Computed values

compound	symmetry	system	theory	remark	result
BN	F-43m	S on N's site, charge +1	r2SCAN meta-GGA	-	S displacement from the ideal lattice site 0.00 Å
amorphous In-Zn-O with In:Zn = 1:3	-	O atom (bonded to 4 Zn; 3.46 Å from the defect) at interstitial H (charge -1; as H on metal; nearest metals Zn at 1.6 Å, Zn at 1.9 Å, In at 2.7 Å, Zn at 2.9 Å and Zn at 2.9 Å)	HSE06 on r2SCAN geometries	such values missed their lab check; a learned potential made the glass; usually not the lowest form at this charge; includes a lasting rearrangement of the glass	¹⁷O quadrupole coupling constant (C_Q) -1.46 MHz
amorphous phase of In-Ga-Zn-O with 1:4:1 cation stoichiometry	-	O atom (bonded to 3 Ga; 2.63 Å from the defect) at an O vacancy holding one H (charge +1; as H on metal; the missing O was bonded to 3 Ga; nearest metals Ga at 1.8 Å, Ga at 2.0 Å, Ga at 2.1 Å, Ga at 2.8 Å and Ga at 3.4 Å)	HSE06 on r2SCAN geometries	such values missed their lab check; a learned potential made the glass	¹⁷O quadrupole coupling constant (C_Q) 6.84 MHz
wurtzite AlN with In on 8.33% of the cation sites	-	(0001) film at 0% biaxial strain, one quasi-random Al44In4N48 cell, lowest unconstrained path found for polarization reversal in 48 formula units	HSE06 on r2SCAN+rVV10 geometries	-	computed band gap Eg (at the transition state) 4.49 eV
surface reaction SiH_ad → H_ad + Si_ad on Mo(110) in the presence of 10.7 preadsorbed O per nm²	-	in-plane cell area 1.12 nm²	harmonic transition-state theory on optB88-vdW//rev-vdW-DF2	the same calculation in rev-vdW-DF2 missed its lab check on clean surfaces' barriers; the layer has a lower arrangement that the search missed; the barrier may be far too high, as the path may not begin at the reactant's lowest pose; the layer rearranges into a higher form than its reference, and a lower one may exist; the saddle is mainly another motion than the bond's breaking	log10 of the rate constant of the forward reaction in s⁻¹ at 200 °C 7.4; log10 of the rate constant of the forward reaction in s⁻¹ at 300 °C 8.4; log10 of the rate constant of the forward reaction in s⁻¹ at 400 °C 9.1
gaseous CoCl3	-	-	PBE0-D3(BJ)	-	Co-Cl bond distance, center to ligand 2.083 Å; IAO atomic charge at the Co center 1.36 e; QTAIM charge on the central Co 1.36 e
amorphous InGaZnO4 of low density (5.53 g/cm³)	-	Zn atom (neighbours O at 1.85, 1.96, 1.99 and 2.04 Å; nearest metal In at 3.08 Å; 3.91 Å from the defect) at interstitial H (charge 0; as H on metal; nearest metals Zn at 1.7 Å, Zn at 1.7 Å, Ga at 3.0 Å, Zn at 3.3 Å and In at 3.4 Å)	HSE06 on r2SCAN geometries	a learned potential made the glass; the structure isn't a minimum in HSE06; the isotropic part lacks core polarization; this form is never the stable one in HSE06	a_iso(⁶⁷Zn) 10.6 MHz; ⁶⁷Zn hyperfine tensor eigenvalue closest to zero 8.5 MHz; intermediate-magnitude ⁶⁷Zn A-tensor principal component 9.2 MHz; principal ⁶⁷Zn hyperfine coupling constant of largest magnitude 14.1 MHz
reaction SiI* + H* → HI* + Si* on Si-terminated Mo₅Si₃(110)	-	-	rev-vdW-DF2	this method missed its lab check	activation barrier with respect to the separately adsorbed reactants 1.86 eV
monoclinic Hf₀.₅Zr₀.₅O₂, space group P21/c, doped with lanthanum (6.25% of cation sites) and containing 1.56% compensating oxygen vacancies	-	film constrained in plane to the (001) net of the polar phase, biaxially strained by -1%, own lowest-energy orientation, alloy modeled by one Hf₁₅Zr₁₅La₂O₆₃ SQS	r2SCAN+rVV10	-	volume/cation 34.51 Å3; average in-plane stress (positive = tensile, negative = compressive) -4.8 GPa
wurtzite gallium mononitride	No. 186	Ge-vacancy pair (Ge_Ga–Vac_Ga), charge +1, spin 3/2, about C1 symmetry, nucleus: N with 3 Ga at 1.93 to 1.94 Å, with the most spin	HSE06 hybrid DFT	the ground state is unsure	smallest-magnitude principal value of the ¹⁴N hyperfine tensor -1.36 MHz; nitrogen-14 hyperfine interaction tensor eigenvalue with the middle absolute value -1.40 MHz; principal ¹⁴N hyperfine coupling constant of largest magnitude 37.6 MHz; core-polarization contribution to the ¹⁴N isotropic hyperfine coupling constant -13.3 MHz
the gas-phase reaction InH2(OMe) → InH3 + HCHO	-	-	ωB97M-V//PBE0-D3(BJ) in PySCF	not checked against measurements	single-step enthalpy barrier at 298 K 120.8 kJ/mol
clean (100) surface of TiN	-	reaction MoCp2H2 → MoH2(C5H5)* + C5H5* (MoCp2H2 = bis(cyclopentadienyl)dihydridomolybdenum) at a full inhibitor layer of bis(dimethylamino)dimethylsilane (bound by SiMe2(NMe2)2 → SiC4H12N* + C2H6N*; 1.1 per nm²), in-plane cell area 1.78 nm², pressure of the gas 10 Pa	transition-state theory on rev-vdW-DF2//r2SCAN+rVV10	not checked against measurements; its electronic state is in doubt; with estimated vibrations	base-10 logarithm of the per-site net rate in s⁻¹ at 150 °C, assuming no competing reactions -24.3; base-10 logarithm of the per-site net rate in s⁻¹ at 250 °C, assuming no competing reactions -19.9; base-10 logarithm of the per-site net rate in s⁻¹ at 350 °C, assuming no competing reactions -16.8
polar orthorhombic (Pca21) HfO₂ with Ce on 6.25% of the cation sites	-	σ = 0, Hf₃₀Ce₂O₆₄ SQS (one configuration), monodomain, direction 1 = longest axis, direction 3 = +P defined from the fluorite structure	r2SCAN+rVV10	not checked against measurements	piezoelectric modulus e33 -1.49 C/m²; piezoelectric modulus e31 -1.55 C/m²; piezoelectric modulus e32 -1.47 C/m²; piezoelectric modulus e15 -0.20 C/m²; piezoelectric modulus e24 0.64 C/m²
zinc blende indium monophosphide	-	substitutional O impurity at the P site, charge 0, 1 unpaired e⁻, defect conc. 1E20/cm³	PBEsol (partly with r2SCAN force constants) + T-matrix and Boltzmann transport	the same calculation in r2SCAN missed its lab check; leaves out scattering by the defect's spin or reorientation	mean phonon-defect scattering rate τ⁻¹ at 0.5 THz from the mass perturbation VM alone 0.00099 ns⁻¹; mean phonon-defect scattering rate τ⁻¹ at 1 THz from the mass perturbation VM alone 0.021 ns⁻¹; mean phonon-defect scattering rate τ⁻¹ at 1.5 THz from the mass perturbation VM alone 0.21 ns⁻¹; mean phonon-defect scattering rate τ⁻¹ at 2 THz from the mass perturbation VM alone 0.84 ns⁻¹; mean phonon-defect scattering rate τ⁻¹ at 3 THz from the mass perturbation VM alone 0.11 ns⁻¹
S at the Σ9 (111)/(-1-15)[1-10] asymmetric tilt grain boundary in fcc Cu	-	1.0 solute atoms per nm²	r2SCAN meta-GGA	this method missed its lab check; a lower structure may exist	energy change on moving the solute from its most stable bulk Cu site to the most stable segregation site (negative if bound) -0.65 eV
gaseous Sc(CH3)Br2	-	-	ωB97X-D3(BJ)	-	magnitude of the dipole moment 1.66 D